First-principles data

crystal	space group	case	method	remark	result
bare Mo(110)	-	surface Mo atom (bonded to 10 Mo, and to Si of the adsorbate; level with the adsorbate-free surface's top heavy atom) beside reacted SiMeCl3 (split into CH3Si (on Mo) and 3 × Cl (on Mo)), coverage 0.89 per nm²	r2SCAN on r2SCAN+rVV10 geometries	other products may be lower	Bader charge on Mo in the ground state -0.03 e; Bader atomic charge q(Mo) in the core-hole final state, hole charge counted -0.52 e
bare cubic TaN(100), distorted	-	Mo atom (bonded to O and 4 Cl, and to N and Ta of the surface) of intact adsorbed MoOCl4, coverage 0.65 per nm²	r2SCAN on r2SCAN+rVV10 geometries	the thin slab distorts; the surface is metastable, as it has a lower form; partly dissociated, with a bond stretched by over 18%; at best metastable, as a reacted form is lower	Bader charge on Mo in the ground state 1.44 e; Bader atomic charge q(Mo) in the core-hole final state, hole charge counted 1.06 e; core-hole-induced increase in the adsorbate's Bader electron count (overestimates CT) 1.18
Mo(110)/monoclinic HfO$_{2}$(010)/Mo(110) stack	-	Mo atom (bonded to 1 O at 2.23 Å and 10 Mo at 2.65 to 3.26 Å; 3.1 Å from the defect's centre; in the electrode's outer plane) at H on O's site (1.8 Å into the monoclinic HfO2(010) from the electrode's outer plane) in a stack	DFT-r2SCAN	one small model of the interface; atoms move off their sites	Bader charge on Mo in the ground state 0.04 e
ditantalum nitride	P$\bar{3}$1m, trigonal	interstitial Mo atom	DFT-r2SCAN	-	partial charge on molybdenum from Bader analysis -0.88 e; μ(Mo) 0 Bohr magnetons; trace of the relaxation volume tensor 20.8 Å3; minimum Mo-Ta distance 2.24 Å